DFT results

Task: estimate the transition-state theory on r2SCAN+rVV10 result for the reaction O-H* + MoCl5 → O-MoCl4* + HCl at a full inhibitor layer of acetic acid (bound by AcOH + OH* → C2H3O2* + H2O; 5.6 per nm²), less one molecule per cell, on Cu2O(100) with 5.6 bridging OH per 100 Å² (model for the native oxide on copper) (supercell area 1.43 nm², p_gas = 10 Pa) (remark: not checked against measurements; an unconfirmed saddle; the separated products may be too high; with estimated vibrations).
Answer: log10 of the net rate per site in s⁻¹ at 250 °C, for this reaction in the absence of competing ones 1.7, log10 of the net rate per site in s⁻¹ at 400 °C, for this reaction in the absence of competing ones 3.8 and log10 of the net rate per site in s⁻¹ at 550 °C, for this reaction in the absence of competing ones 3.5

Task: estimate the r2SCAN result for an O atom (bonded to 2 In and 2 Zn; 3.29 Å from the defect) at interstitial H (charge +1; as a hydroxyl; nearest metals Zn at 2.4 Å, Zn at 2.4 Å, In at 2.6 Å, Zn at 2.8 Å and Zn at 2.9 Å) in amorphous mixed oxide of indium, gallium and zinc in the atomic proportions 3:1:1 (remark: not checked against measurements; a learned potential made the glass; without the cell's charged background, about 0.2 eV higher per unit of positive charge; with the core hole its sign may differ).
Answer: ΔE_B(O 1s, initial state) with respect to the pristine-film O average 0.15 eV and change in the atom's initial-state O 1s binding energy on introducing the defect 0.12 eV

Task: estimate the RPBE on rescaled rev-vdW-DF2 geometries result for one B dopant at a first-layer Ru lattice site of the Ru(10-11) slab (remark: the same calculation in rev-vdW-DF2 missed its lab check on pure metals).
Answer: substitution energy E_sub with BH3 gas minus 3/2 H2 as the B reservoir and solid Ru as the Ru reservoir -0.57 eV and energy change on moving the impurity to this site from an equivalent site 4.4 Å below the surface -1.61 eV

Task: estimate the CCSD(T)//ωB97X-D3(BJ) result for the vapor-phase elimination of atomic Cl from AsCl2(NCO) to give AsCl(NCO) (remark: not checked against measurements).
Answer: bond strength (BDE, 0 K) 3.17 eV

Q: What does rev-vdW-DF2 on r2SCAN+rVV10 geometries give for the reaction Si-O + HF → Si-F + H-O of one molecule with one Si-O bond in Hf2Si2O5N2 (amorphous) (at one 1.59 Å bond picked as typical, with the attacked Si bonded to 2 O and 2 N, and the leaving O to 1 Si and 1 Hf at an angle of 171° to the bond) (remark: barely checked against measurements; a learned potential made the glass; other bonds change too; probably about 0.2 eV too low, to judge by coupled cluster on molecules; the search is unsure in glasses with a metal; includes the molecule's move from another atom, where it may react more easily; the attacked bond doesn't fully break)?
A: The barrier height from the molecule's lowest-energy configuration adjacent to the bond is 1.42 eV.

Q: What does scalar-relativistic ωB97M-V give for an isolated pair of neutral K and Bi atoms (lowest electronic state found, relative to the separate atoms) (remark: not checked against measurements; lacks spin-orbit coupling, which matters here)?
A: The interaction energy at a separation of 3 Å is -1.065 eV.

Task: estimate the ωB97M-V//r2SCAN+rVV10 result for the etch step (*Si)SiCl3 + Cl2(g) → *SiCl + SiCl4(g) (Cl2 breaking the last Si-Si back bond; once the site has reacted with 2 HCl) on Si(100)-(2×1) surface with every surface dimer terminated by one H per atom (A = 1.18 nm² per surface cell) (remark: not checked against measurements; a ligand bridges two atoms, which the equation doesn't show; other bonds change too).
Answer: E_rxn, isolated reactants to isolated products -1.20 eV

Q: What does ωB97M-V/SMD//B3LYP-D4 give for the aqueous cleavage of the Si-O bond of SiF3-OPO(OH)2 (a cluster model of phosphosilicate glass) by water (helped by H3PO4) (3 extra explicit H2O, [etchant] = 1 M, associative pathway) (remark: this method missed its lab check)?
A: The relative electronic energy of the product complex (separated reactants set to zero) is -97.9 kJ/mol.

Q: What does LDA give for an antiparallel SnSe2 bilayer at the midpoint of the sliding path from AbC AcB to AbC BaC (P_⊥ = 4 GPa, sites bottom → top, anions uppercase) (remark: not checked against measurements)?
A: The enthalpy relative to the AbC AcB stacking configuration is 74.69 meV per unit cell and the interlayer distance between facing atomic planes is 2.461 Å.

Task: estimate the r2SCAN result for an O atom (bonded to 2 Ga and 1 Zn; 3.15 Å from the defect) at an O vacancy holding one H (charge -1; as H on metal; the missing O was bonded to 1 Ga and 3 Zn; nearest metals Zn at 1.4 Å, Zn at 1.9 Å, Zn at 2.0 Å, Ga at 2.3 Å and Zn at 3.3 Å) in gallium zinc oxide (amorphous, 1 Ga per 5 Zn) (remark: such values missed their lab check; a learned potential made the glass; it may ionize in a larger cell; metals trap two of the electrons, and in HSE06 such forms are almost never as stable as charge +1).
Answer: ¹⁷O quadrupole coupling C_Q (eQV_zz/h) 4.18 MHz and η (EFG) 0.26

Task: estimate the RPBE//rev-vdW-DF2 result for the reaction SiOC(CH3)(CHC(CH3)(O))* → acac* + Si* on Co/Si-terminated CoSi(100) (acac: acetylacetonate) (remark: not checked against measurements).
Answer: ΔE_rxn (species adsorbed separately) 0.03 eV

Task: estimate the HISS result for a single F-for-O substitution in a low-density model of amorphous InGaZnO4 at 5.53 g/cm³ (O site originally coordinated by Ga (1.86 Å), Zn (1.96 Å) and In (2.11 Å)) (remark: a learned potential made the glass; not checked against measurements; one site in one model).
Answer: V_O filling energy per ½F2 (charge 0 vacant, +1 occupied, ε_F at the CBM, negative if energy is released) -4.78 eV and V_O filling energy per ½F2 (charge +2 vacant, +1 occupied, ε_F at the CBM, negative if energy is released) -5.41 eV

Task: estimate the B3LYP-D4/C-PCM with no outer waters result for Ru(C2H4NO2)(OH)(H2O)3⁺ (aq) (octahedral, doublet, ligand bound by 1 amine N and 1 carboxyl O; ligand, in any protonation state: glycinate).
Answer: largest harmonic vibrational wave number ν̃ 3809 cm^-1

Task: estimate the harmonic transition-state theory on RPBE//rev-vdW-DF2 result for the reaction Si(CH3)2(OC(CH3)(CHC(CH3)(O)))* → acac* + Si(CH3)2* on Mo(110) (acac: acetylacetonate).
Answer: log10 of the forward rate constant in s⁻¹ at 200 °C 12.4, log10 of the forward rate constant in s⁻¹ at 300 °C 12.5, log10 of the forward rate constant in s⁻¹ at 400 °C 12.6 and log10(k_rev/s⁻¹) at 300 °C, per site at unit coverages 7.0

Task: estimate the DD-RSH-CAM result for La on B's site in h-BN (space group P63/mmc) (remark: the carriers may be the host's own; less sure for a partly filled d or f shell).
Answer: (+/0) donor level above the valence band 1.48 eV, (+/0) donor level below the conduction band 5.25 eV, (0/-) acceptor level above the valence band 5.79 eV and (0/-) acceptor level below the conduction band 0.94 eV

Task: estimate the r2SCAN+rVV10 result for a Cl atom (in Cl3Hf; bonded to Hf; one of 2 alike) of the adsorbed product of the step HfCl4 → HfCl3* + Cl* on Pt(111) (clean surface) (coverage = 0.94/nm2) (remark: the program warned about the relaxation's electronic state; the product may have lower forms).
Answer: bond length d(Cl-Hf) 2.33 Å and z − z(top heavy atom of the adsorbate-free surface) 3.5 Å

Q: What does transition-state theory on optB88-vdW//r2SCAN+rVV10 give for bis(ethylcyclopentadienyl)ruthenium adsorbed on a full inhibitor layer of ethanol (bound by EtOH + OH* → C2H5O* + H2O; 5.9 per nm²), less one molecule per cell, on amorphous HfO2 with 6.7 OH per nm² (1.19 nm² cell) (remark: not checked against measurements; one patch of a glass that a learned potential made; with estimated vibrations)?
A: The Arrhenius desorption activation energy of the intact molecule at 250 °C is 1.05 eV, the log10 k_des (k_des in s⁻¹) for desorption of the intact molecule at 150 °C is 5.8, the log10 k_des (k_des in s⁻¹) for desorption of the intact molecule at 250 °C is 8.2 and the log10 k_des (k_des in s⁻¹) for desorption of the intact molecule at 350 °C is 9.8.

Task: estimate the r2SCAN result for wurtzite ZnO with Ca on 8.33% of the cation sites ((0001) film at +3% biaxial strain, one quasi-random Zn44Ca4O48 cell) (remark: not checked against measurements).
Answer: longitudinal acoustic velocity along c (open circuit) 5.79 km/s

Task: estimate the r2SCAN+rVV10 result for an O dangling bond (backed by one Si) near the interface of SiO2 on Si0.75Ge0.25(001) strained to Si (5.3 Å into the amorphous SiO2 from interface 1, total charge 0, reaction: O-H + H′2 → O-H′ + HH′) (remark: one path at one site in one model; the products have a lower arrangement; the same calculation in HSE06 missed its lab check).
Answer: final-state energy relative to the isolated neutral passivated site and gas-phase H2 -0.01 eV

Q: What does PBEsol ΔSCF on r2SCAN+rVV10 geometries give for a surface Al atom (bonded to 6 Ru and 4 Al, and to Cl of the adsorbate; 0.1 Å below the adsorbate-free surface's top heavy atom) beside intact adsorbed WCl6 on bare RuAl(110) (coverage 1.00 per nm²) (remark: its lab check passed, but had no case like this; at best metastable, as a reacted form is lower)?
A: The aluminum 2p3/2 core-electron binding energy shift (ΔCEBE) from the same level in the substrate is 0.55 eV.

Q: What does r2SCAN+rVV10 give for an m-Hf0.5Zr0.5O2 (111) slab in vacuum (P21/c, 5 cation layers) (alternating Hf/Zr layers, coverage of 1 H2O per 49 Å² surface cell on each side) (remark: not checked against measurements; sensitive to the arrangement of H)?
A: The cation interlayer distance d_1,2, counted from the higher-vacuum-level face is 2.833 Å, the cation interlayer distance d_2,3, counted from the higher-vacuum-level face is 2.832 Å, the cation interlayer distance d_3,4, counted from the higher-vacuum-level face is 2.834 Å and the cation interlayer distance d_4,5, counted from the higher-vacuum-level face is 2.830 Å.

Task: estimate the ωB97M-V//ωB97X-D3(BJ) result for the gas-phase dissociation Zr(tBu)Cl3⁺ → Zr(tBu)Cl2⁺ + Cl (remark: not checked against measurements).
Answer: dissociation energy at 0 K 3.48 eV

Task: estimate the r2SCAN result for Sn at the coincidence interface of Cu(111) with Ta-terminated WC-type TaN(0001) (most stable site, one solute atom per 0.66 nm², matched at 4:3 surface cells, rotated by 30°, TaN strained by -0.6% and -0.6%) (remark: an idealized interface, with no sites tried inside the TaN).
Answer: shortest Sn-Cu distance from the solute 2.48 Å, shortest Sn-Ta distance from the solute 2.91 Å, Bader charge on the Sn solute atom 0.03 e and V_Vor(Sn solute) 13.5 Å3

Q: What does r2SCAN give for a Zn atom (bonded to 4 O; 3.98 Å from the defect) at an O vacancy holding two H (charge +2; as one H on metal and a hydroxyl; the missing O was bonded to 4 In; nearest metals In at 2.0 Å, In at 2.2 Å, In at 2.3 Å, In at 2.5 Å and Ga at 3.5 Å) in amorphous mixed oxide of indium, gallium and zinc in the atomic proportions 3:1:2 (remark: such values missed their lab check; a learned potential made the glass; includes a lasting rearrangement of the glass)?
A: The C_Q (e²qQ/h) of ⁶⁷Zn is -26.5 MHz and the η (EFG) is 0.42.

Task: estimate the LAK on r2SCAN geometries result for a Zn atom (bonded to 4 O; 3.43 Å from the defect) at an O vacancy holding one H (charge -1; as H on metal; the missing O was bonded to 4 Zn; nearest metals Zn at 1.3 Å, Zn at 1.7 Å, Zn at 1.7 Å, Zn at 2.8 Å and In at 3.3 Å) in amorphous In-Zn oxide (In:Zn = 1:3) (remark: such values missed their lab check; a learned potential made the glass; it may ionize in a larger cell; metals trap two of the electrons, and in HSE06 such forms are almost never as stable as charge +1; includes a lasting rearrangement of the glass).
Answer: C_Q (e²qQ/h) of ⁶⁷Zn 27.3 MHz

Task: estimate the PBEsol (partly with r2SCAN force constants) + T-matrix and Boltzmann transport result for a Bi(Si) center in zinc blende Ge0.5Si0.5 (space group F-43m, no. 216) (ordered cell, defect charge +1, defect density 1e20 cm⁻³, relaxation time approximation at 300 K, scattering by free carriers not included) (remark: the same calculation in r2SCAN missed its lab check on dopants that give free carriers; from a small supercell, whose images affect the defect strongly; the real, disordered material conducts heat much less well).
Answer: frequency at which the cumulative κ_L reaches 50% of its total 2.3 THz and phonon mean free path ℓ at which the normalised accumulated κ is 50% 110 nm

Q: What does HSE06 give for an Ag(Sn) center in rutile tin dioxide (space group P4_2/mnm, no. 136) (ground-state configuration in each charge state) (remark: the supercell may bias an open shell's anisotropy; not checked against measurements)?
A: The formation energy change ΔE_form of the defect in charge state 0 for a -1.5% hydrostatic change in cell volume is -24 meV, the formation energy change ΔE_form of the defect in charge state 0 for a +1.5% hydrostatic change in cell volume is 17 meV, the change in defect formation energy at -2% biaxial strain in the (001) plane for charge state 0 is -135 meV, the change in defect formation energy at +2% biaxial strain in the (001) plane for charge state 0 is -54 meV, the strain-induced shift in formation energy for charge state q = 0, uniaxial stress along [100], ε = -1% is -12 meV and the strain-induced shift in formation energy for charge state q = 0, uniaxial stress along [100], ε = +1% is 9 meV.

Task: estimate the HSE06 on r2SCAN+rVV10 geometries result for layered hexagonal ZnO with buckling suppressed by constraint (ε_xx = ε_yy = -1% referred to the wurtzite phase's (0001) plane) (remark: not checked against measurements).
Answer: energy difference from the wurtzite film, E − E_film(wurtzite) 344.3 meV per formula unit

Q: What does r2SCAN+rVV10 give for the etch step ClF3(g) → ClF (on 1 Al) + F (on 1 Al) + F (on 2 Al) (ClF3 breaking its Cl-F bond) on clean (110) surface of NiAl (A = 0.92 nm² per surface cell) (remark: not checked against measurements)?
A: The reaction energy relative to the separated reactants is -6.35 eV.

Q: What does r2SCAN with semicore states give for an O atom (bonded to 3 In and 1 Zn at 2.09 to 2.19 Å) in amorphous In-Ga-Zn oxide (In:Ga:Zn = 2:2:1) (defect-free, quenched sample 6) (remark: such values missed their lab check; a learned potential made the glass)?
A: The ¹⁷O quadrupole coupling C_Q (eQV_zz/h) is 2.27 MHz.

Q: What does HSE06 on r2SCAN geometries give for a Zn atom (bonded to 3 O; to 4 O without the defect; 3.18 Å from the defect) at an O vacancy (charge +2; the missing O was bonded to 2 In and 1 Ga; nearest metals In at 2.2 Å, Ga at 2.9 Å, Zn at 3.2 Å, In at 3.4 Å and Ga at 3.8 Å) in amorphous mixed oxide of indium, gallium and zinc in the atomic proportions 2:1:1 (remark: such values missed their lab check; a learned potential made the glass)?
A: The C_Q (e²qQ/h) of ⁶⁷Zn is 50.4 MHz.

Task: estimate the r2SCAN+rVV10//rev-vdW-DF2 result for the reaction Rh(acac)(CO)2(g) + 19/2 O3(g) → Rh(s) + 3 CO2(g) + 4 CO(g) + 19/2 O2(g) + 7/2 H2O(g) (acac: acetylacetonate) (remark: this method missed its lab check, putting depositions too far uphill).
Answer: electronic energy of reaction -32.47 eV, free energy of reaction, ΔG_r, at 200 °C and a partial pressure of 1 bar for each gas -39.22 eV, free energy of reaction, ΔG_r, at 300 °C and a partial pressure of 1 bar for each gas -40.60 eV and free energy of reaction, ΔG_r, at 400 °C and a partial pressure of 1 bar for each gas -41.96 eV